Calculated properties

We ran rev-vdW-DF2 on atomic iodine on Ru(0001) with a preadsorbed 1,3-CHD coverage of 1.9 nm⁻² (1.59 nm² cell, chd: 1,3-cyclohexadiene) and found that its shortest bond from adsorbate I to surface Ru is 2.75 Å.